Computed values

DFT-LDA run on Ba2Ga [I4/mmm] finished: atomic volume = 37.1 Å3/atom
DFT (r2SCAN) run on MgTiO3 [Cmcm] finished: E_form = -3.11 eV atom⁻¹; vs experiment: MgTiO3 (trigonal, R-3): formation enthalpy -1572.6 kJ/mol (298 K)
hybrid DFT (HSE06) run on sodium disulfide [#187] finished: unit cell dimension a = 4.456 Å, unit-cell edge length c = 5.313 Å, calculated density = 2.001 g cm⁻³, ⟨d_NN⟩ = 2.520 Å; vs experiment: NaS (α, Na2O2 type, P-62m): density 2.01 g/cm³
RPA@r²SCAN run on Pt4Si [#87] finished: E_form = -0.21 eV atom⁻¹
DFT (PBEsol) run on NiAs-type NbS [P63/mmc], -1.5% biaxial strain in the (10-10) plane finished: density of states within about 0.2 eV of the Fermi energy = 0.614 states/eV per atom, avg. Fermi velocity v_F = 5.424 10⁵ m/s, strain energy per atom = 6.025 meV atom⁻¹, average in-plane stress (σ_xx + σ_yy)/2 (tensile > 0) = -4.721 GPa
B3LYP run on GaAl2P3 [#44] finished: theoretical E_g = 2.91 eV
SG4 run on AlB3P3As [#6] finished: incompressibility = 132 GPa
DFT (PBEsol) run on LaRhBiO6 [#149] finished: E_form = -1.63 eV atom⁻¹
DFT (r2SCAN) run on Pb4SnSSe4 [#160] finished: atomic volume = 28.5 Å3/atom
DFT (PBEsol) run on Cs2PdSe2 [#71] finished: softest optical mode frequency at q = 0 (negative if unstable) = 43.03 1/cm
hybrid DFT (HSE06) run on TiHf [Pmma] finished: density of states within about 0.2 eV of the Fermi energy = 0.556 states/eV per atom, avg. Fermi velocity v_F = 4.395 10⁵ m/s
DFT (PBEsol) run on CaCd4Zn2 [#139] (remark: without LO-TO splitting) finished: top zone-centre optical mode = 175 1/cm
DFT (PBEsol) run on MgZr2Al [#139] finished: bulk resistivity at room temperature = 30.2 uOhm cm
hybrid DFT (HSE06) run on YCoIn5 [#123] finished: atomic volume = 21.9 Å3/atom
hybrid DFT (HSE06) run on SrAg2Cu [#160] finished: atomic volume = 24.2 Å3/atom
DFT (r2SCAN) run on chalcopyrite beryllium silicon nitride, +1% biaxial strain in the (110) plane finished: softest optical mode frequency at q = 0 (negative if unstable) = 454.0 1/cm, average κ_L at 300 K = 145.2 W/(m·K), κ_ph(300 K) perpendicular to the c axis = 136.5 W/(m·K), phonon thermal conductivity along the c-axis at 300 K = 162.7 W/(m·K), average κ_L at 300 K (isotopically pure) = 151.3 W/(m·K)